First-principles data

| formula | symmetry | case | functional | remark | result |
|---|---|---|---|---|---|
| RhNi2Zn3 | P4/mmm | (101) surface, 11.0 Å film | r2SCAN meta-GGA | - | density of states within about 0.2 eV of the Fermi level 0.475 states/eV per atom |
| monoclinic CsKMgPb | Pm | Sb_Pb, 1 in every 12 substituted | r²SCAN+SOC | doubtful: it includes the strain energy of another functional's geometry | substitution energy -0.7 eV |
| trigonal MgZn3S2Se2 | P3m1 | Al_Zn (site 4 of 6), 1 in every 18 substituted | MACE-MPA-0 (machine-learned potential) | - | substitution energy -0.1 eV |
| cubic CaIn5O8 | F-43m | Zn_In (4-fold site), 1 in every 20 substituted | r2SCAN meta-GGA | doubtful: the k-mesh, or the interpolation on it, may be too coarse | density of states within about 0.4 eV of the Fermi level 0.080 states/eV per atom |
| Y5Si3 | P63/mcm | K substituting for Y (15-fold site), 1 in 20 | PET-OMAD-S (machine-learned potential) | - | substitution energy 2.5 eV |
| tetragonal Hf3Ru2Pd (110) | P4/mmm | 9.0 Å thin film | DFT (PBEsol) | - | calculated band gap 0.0 eV |
| rhombohedral As2SSe2 | R-3m | 2D sheet, layer number N = 1 | HSEsol | - | electron affinity 4.4 eV |
| Rh6SnSb | Fm-3m | - | vdW-DF2 | - | density of states within about 0.4 eV of the Fermi level 0.959 states/eV per atom |
| alpha-NbPt3 | - | Pd_Pt (site 2 of 2), 1 in every 24 substituted | HSE06 hybrid DFT | - | density of states within about 0.4 eV of the Fermi level 0.413 states/eV per atom |
| rhombohedral Zr3NO (0001) | R-3 | 5.2 Å thin film | HSE06 hybrid DFT | - | work function 4.4 eV |
| LaPd2SbP | Cmme | Li substituting for Pd (5-fold site), 1 in 12 | MACE-MPA-0 (machine-learned potential) | - | substitution energy 0.4 eV |
| cubic SrAuBi | F-43m | - | DFT (PBEsol) | - | bulk modulus 52 GPa |
| Ni5Si3 | P63/mcm | Fe substituting for Ni (8-fold site), 1 in 20 | r²SCAN-L | doubtful: it includes the strain energy of another functional's geometry | substitution energy 0.3 eV |
| cubic Ni6In2N | Fm-3m | V_N×, periodic cell with 36 atoms | PBEsol+DMFT | - | largest lasting moment of a d shell in the paramagnet 0.140 μB; largest instantaneous moment of a d shell 1.029 μB |
| monoclinic Bi3SbTe6 | P2_1/m | - | DFT-LDA | - | electron effective mass 0.13 electron masses |
| monoclinic Ba2As5P | Cm | - | DFT (PBEsol) | - | formation energy -0.6 eV per atom |